In4S3 (space group C2/m, No. 12), temperature: 600, bands: hse06, doping: 19 / Boltzmann transport at a constant relaxation time (r²SCAN's bands fitted to HSE06's, with spin-orbit coupling) / S (ne = 10¹⁹ cm⁻³, T = 600 K, constant τ): -409 uV/K / electron inertial (conductivity) effective mass at 600 K for n = 10¹⁹ cm⁻³: 0.88 mₑ / Fermi surface complexity factor at an electron concentration of 10¹⁹ cm⁻³ and 600 K: 1.6 / maximum n-type power factor at 600 K (τ = 10 fs): 17.9 μW/(cm K²) / maximum n-type power factor along the best axis at 600 K (τ = 10 fs): 37.4 μW/(cm K²) / best-to-worst-axis S²σ ratio at 600 K, at the electron concentration that maximises the best-axis S²σ: 7.8
mitrofanovite Pt3Te4 / vdW-DF-cx / magnetic moment: 0.00 μ_B/atom
MgNi2O4 (space group P2/m) / r²SCAN+U / crystal density: 4.89 g/cm³ / energy relative to the most stable decomposition products: 15 meV atom⁻¹
Zr2B2Bi (space group R-3m, No. 166) / rev-vdW-DF2 / V/N: 15.8 Å³ per atom
PdPt2Te3 (space group P6_3/mmc, No. 194) / r²SCAN+rVV10 / formation energy from the elements: -0.25 eV per atom
Mn3GeAs4 (space group I-42m, No. 121) / r2SCAN / shear modulus: 11 GPa / Young's modulus of elasticity: 31 GPa
ScTi4N5 (space group Immm, No. 71) / r2SCAN / electrical resistivity due to phonon scattering at 300 K in the direction of highest conductivity (r²SCAN plus any spin-orbit coupling correction): 21.67 μΩ·cm
β-Ga2O3 (space group C2/m, No. 12) / HSE06 / calculated smallest direct gap: 4.17 eV / calculated fundamental gap including spin–orbit effects: 4.17 eV / crystal density: 5.91 g/cm³ / energy relative to the most stable decomposition products: -315 meV atom⁻¹ [measured: smallest direct gap = 4.9 eV (β, ARPES), band gap = 5.0 eV (β), density = 5.88 g/cm³ (β, X-ray density)]
Cs2Te3 (space group Cmc2_1, No. 36), temperature: 300 / Boltzmann equation in PET-MAD, on a structure that the potential relaxed and DFT didn't / phonon ⟨Γ/ω⟩ at 300 K (MLIP, BTE): 5.35 %
HgSb2 (space group R-3m, No. 166) / HSE06+D3 / crystal density: 8.45 g/cm³ / energy relative to the most stable decomposition products: 134 meV atom⁻¹
NbS4 (space group Cccm, No. 66), NSP calculation / r²SCAN+rVV10 / formation energy from the elements: -0.73 eV per atom
PbSn2GeTe4 (space group Cm, No. 8), temperature: 600, bands: hse06, carriers: holes, doping: 19 / phonons at Γ and the response to a field (r²SCAN+rVV10) / static dielectric constant used in AMSET: 166.6 / effective polar phonon energy: 16 meV